## O interstitial near the amorphous Al2O3/amorphous InGa3Zn2O8 interface, 0.9 Å into the amorphous InGa3Zn2O8 from interface 2, bonded to 1 Al + 1 In + 1 O at charge +2, bonded to 1 Ga + 1 In + 1 Zn at charge -2
HSE06 results
remark: one site in one model; shallow levels aren't counted; includes a wider rearrangement of the stack; the defect moves or rebonds away from this site; its depth differs with its charge
stable charge state q at E_F = E_V (amorphous InGa3Zn2O8): 2 e
equilibrium defect charge in the n-type limit, E_F = E_C of amorphous InGa3Zn2O8: -2 e

## single oxygen vacancy with an added NH unit near the amorphous HfO2/amorphous InGa3Zn2O8 heterointerface, distance from interface 1 into the amorphous InGa3Zn2O8: 0.7 Å
HSE06 results
remark: one site in one model; shallow levels aren't counted; the passivant doesn't stay bonded at the defect; includes a wider rearrangement of the stack
stable charge state q at E_F = E_V (amorphous InGa3Zn2O8): 4 e
equilibrium defect charge in the n-type limit, E_F = E_C of amorphous InGa3Zn2O8: 0.00 e